r²SCAN gives NaTl3 (P2/m) an average volume per atom of 28.9 A^3/atom.
r2SCAN+rVV10 predicts that NaSbSe2 (Cc) has an average volume per atom of 27.2 A^3/atom.